First-principles data

L21 TaNi2Al, +0.5% biaxial strain in the (001) plane
functional: HSE06
density of electronic states g(E) within roughly 0.2 eV on either side of the Fermi level: 0.365 states/eV per atom
mean magnitude of the group velocity on the Fermi surface: 5.292 10⁵ m/s
energy difference ΔE with respect to the unstrained lattice: 0.325 meV per atom
mean in-plane stress σ_∥ (positive = tensile): 0.814 GPa

monoclinic Sr2MgAlIn2 (space group Cm), +0.75% uniaxial strain along [010]
functional: r2SCAN
density of electronic states g(E) within roughly 0.2 eV on either side of the Fermi level: 0.383 states/eV per atom
energy difference ΔE with respect to the unstrained lattice: 0.374 meV per atom
uniaxial tensile stress (negative in compression): 0.508 GPa

δ-AuSn, -1.2% biaxial strain in the (0001) plane
functional: PBEsol
density of electronic states g(E) within roughly 0.2 eV on either side of the Fermi level: 0.329 states/eV per atom
mean magnitude of the group velocity on the Fermi surface: 11.52 10⁵ m/s
energy difference ΔE with respect to the unstrained lattice: 3.378 meV per atom
mean in-plane stress σ_∥ (positive = tensile): -1.989 GPa

tetragonal Zr2CuH2 (space group I4/mmm)
functional: HISS
remark: doubtful: it relaxed to a cell whose proportions differ from the given one's by over 8%
density of electronic states g(E) within roughly 0.2 eV on either side of the Fermi level: 0.230 states/eV per atom

tetragonal CoNi2Ga3 (space group P4/mmm), at 6 GPa
functional: PBEsol
density of electronic states g(E) within roughly 0.2 eV on either side of the Fermi level: 0.533 states/eV per atom

cubic Al2ScZn (space group F-43m)
functional: PBEsol
density of electronic states g(E) within roughly 0.2 eV on either side of the Fermi level: 0.689 states/eV per atom
direction-averaged Drude plasma frequency: 6.874 eV
product of resistivity and electron mean free path, averaged over directions: 7.368 10⁻¹⁶ Ω m²

Ti2TaSi6 (space group C222)
functional: rSCAN
density of electronic states g(E) within roughly 0.2 eV on either side of the Fermi level: 0.280 states/eV per atom

C15b MgCu4Sn, +2% biaxial strain in the (001) plane
functional: r2SCAN+rVV10
density of electronic states g(E) within roughly 0.2 eV on either side of the Fermi level: 0.147 states/eV per atom
energy difference ΔE with respect to the unstrained lattice: 7.110 meV per atom
mean in-plane stress σ_∥ (positive = tensile): 3.874 GPa

Cr2CP2 (space group R-3m)
functional: r2SCAN+D3(BJ)
density of electronic states g(E) within roughly 0.2 eV on either side of the Fermi level: 0.819 states/eV per atom

Sr2ZnAl3 (space group Cm)
functional: HSE03
density of electronic states g(E) within roughly 0.2 eV on either side of the Fermi level: 0.351 states/eV per atom

BaCuP (space group P63/mmc)
functional: r2SCAN
density of electronic states g(E) within roughly 0.2 eV on either side of the Fermi level: 0.109 states/eV per atom

XA-type Fe2CoSi, -0.75% biaxial strain in the (001) plane
functional: SCAN
density of electronic states g(E) within roughly 0.2 eV on either side of the Fermi level: 0.308 states/eV per atom
mean magnitude of the group velocity on the Fermi surface: 4.986 10⁵ m/s
near-E_F spin polarization: 78.01 %
maximum site-projected spin moment: 2.775 μB